BaSe3(100) [P-42_1m] grown on WSe2(0001) [P6_3/mmc] by r²SCAN+rVV10 => interfacial work of separation 0.27 J/m², shortest interatomic distance across the interface 3.10 angstrom, interface dipole (ID) 0.11 eV
Ni(111) on ZrO2(110) (polar orthorhombic hafnia structure) by r²SCAN+rVV10 (remark: this method failed a lab check: a work of adhesion's change between two substrates) => interfacial work of separation 1.83 J/m², work of adhesion (capped at twice the metal surface energy) 1.83 J/m², equilibrium wetting angle θeq 105 deg; vs measured: Ni on ZrO2: work of adhesion 0.9 J/m² (liquid metal)
P2/c Lu2WO6(100) on I4/mmm BaO2(001) by r²SCAN+rVV10 => interfacial work of separation 1.00 J/m², shortest interatomic distance across the interface 2.16 angstrom, interface dipole (ID) 1.09 eV
AgInSe2(110) [I-42d] grown on Ba2CaWO6(112) [I4/m] by r²SCAN+rVV10 => interfacial work of separation 0.75 J/m², shortest interatomic distance across the interface 2.08 angstrom, interface dipole (ID) 1.36 eV
Gd3GaO6(110) [Cmc2_1] grown on Ba2PdF6(111) [Cmce] by r²SCAN+rVV10 => interfacial work of separation 1.19 J/m², shortest interatomic distance across the interface 2.35 angstrom, interface dipole (ID) 1.02 eV
RbYS2(10-14) [R-3m] grown on Cu2O(110) [Pn-3m] by r²SCAN+rVV10 => interfacial work of separation 1.18 J/m², shortest interatomic distance across the interface 2.10 angstrom, interface dipole (ID) -1.72 eV
Ti2AlN(0001) [P6_3/mmc] grown on GeAsSe(001) [Pnna] by r²SCAN+rVV10 (remark: this method failed a lab check: work of separation) => interfacial work of separation 2.50 J/m²
Nb(100) [Im-3m] grown on Sr3SiO(010) [Pnma] by r²SCAN+rVV10 (remark: this method failed a lab check: work of separation) => interfacial work of separation 1.44 J/m²